Simulation summary

Task: estimate the CCSD(T)//PBE0-D3(BJ) result for the gas-phase reaction MoCl3(NMe2)2 → MoCl2(NMe2)2 + Cl (remark: a ground state's spin is unsure).
Answer: bond dissociation enthalpy at 298 K 275.7 kJ/mol

Task: estimate the r2SCAN+rVV10 on rev-vdW-DF2 geometries result for an ordered monolayer of the silanetriol C11H24O3Si (O-H* + R-Si(OH)3 → O-Si(OH)2R* + H2O, R = undec-10-enyl) on α-cristobalite SiO2(101) with 4.9 single silanols per nm² (4.9 molecules per nm², 2 per cell) (remark: this kind of calculation missed its lab check; such changes were mostly too negative; the silanes aren't cross-linked).
Answer: change in work function on coating (the step in the vacuum level, with no band bending) 0.32 eV

Q: What does ωB97M-V/SMD//B3LYP-D4 give for the cleavage of the Si–N bond in the silicon nitride model cluster Si(OH)3-NH2 by aqueous HF2⁻ in the presence of NH4⁺ (explicit solvation by 3 extra waters, 1 molar etchant in preassociated form, associative channel) (remark: this method missed its lab check; the change with temperature is unreliable; ωB97M-V's Si-N barriers are far below those from measured etch rates)?
A: The Gibbs energy barrier at 80 °C (largest rise from the reactants or any minimum reached first) is 31.4 kJ/mol and the log10 of the Eyring rate per bond in s⁻¹ (80 °C, 1 mol/L of preassociated etchant) is 8.2.

Task: estimate the harmonic transition-state theory on optB88-vdW//rev-vdW-DF2 result for NbCl2* → NbCl* + Cl* on the Si-terminated NbSi2(10-12) surface (remark: the same calculation in rev-vdW-DF2 missed its lab check on barriers; the saddle has no imaginary mode on a rigid slab).
Answer: log10 of the backward rate constant in s⁻¹ (300 °C, per site at unit coverages) 9.1